First-principles data

HfO8SiSn2 (C2/m)
functional: mBJ
electron effective mass: 0.38 m_e

Ag2NiO2Se2Sr2 (I4/mmm)
functional: DFT-HSE06
largest spin moment on one atom: 0.002 μB